First-principles data

TaLa2N3O in No. 71
functional: GGA-PBEsol
atomic volume: 14.6 Å³ per atom

CoHfSi in No. 129
functional: SevenNet-l3i5 (machine-learned potential)
G_VRH: 61.02 GPa
modulus of elasticity (Hill average): 165.5 GPa
C11: 254.8 GPa
C12: 156.2 GPa
C13: 158.1 GPa
C33: 270.8 GPa